We ran r2SCAN+SOC on Co2NiAl (P4/mmm) (at 12 GPa) and found that its density of states within about 0.2 eV of the Fermi level is 0.638 states/eV per atom, its largest spin moment on one atom is 1.590 μB and its largest orbital moment on one atom, in size is 0.065 μB.
When LaZr₂Ni (P4/mmm, No. 123) is calculated with BEEF-vdW, the density of states within about 0.2 eV of the Fermi level is 1.323 states/eV per atom and the mean Fermi velocity is 2.404 10⁵ m/s.
We ran DFT (PBEsol) on SrNiCuSi (P6₃mc, No. 186) and found that its density of states within about 0.2 eV of the Fermi level is 0.460 states/eV per atom, its shear modulus (Hill average) is 37.72 GPa, its Young's modulus (Hill average) is 97.55 GPa, its elastic constant C11 is 188.9 GPa, its elastic constant C12 is 68.19 GPa and its elastic constant C13 is 27.23 GPa.
We ran optB88-vdW on hcp Hf (P63/mmc) (+1% biaxial strain in the (10-10) plane) and found that its density of states within about 0.2 eV of the Fermi level is 0.844 states/eV per atom, its mean Fermi velocity is 3.792 10⁵ m/s, its energy relative to the unstrained cell is 3.026 meV/atom and its mean in-plane stress, positive in tension is 2.160 GPa.
We ran r2SCAN+SOC on SrZn₅ (P6/mmm, No. 191) (remark: doubtful) and found that its density of states within about 0.2 eV of the Fermi level is 0.326 states/eV per atom.
When YAu₂Si₂ (I4/mmm, No. 139) (+4.5% shear deformation between [110] and [001]) is calculated with r2SCAN+SOC, the density of states within about 0.2 eV of the Fermi level is 0.230 states/eV per atom, the energy relative to the unstrained cell is 7.694 meV/atom and the shear stress is 2.970 GPa.
We ran rMS-RPBEl on Hf₂TaVC₄ (I4/mmm, No. 139) (lattice parameters set to Hf₂TaNbC₄ values) and found that its density of states within about 0.2 eV of the Fermi level is 0.414 states/eV per atom.
We ran DFT-LDA on SrMg₄Sc (F4̄3m, No. 216) ([110] axis strained uniaxially by +2.4%) and found that its density of states within about 0.2 eV of the Fermi level is 0.936 states/eV per atom.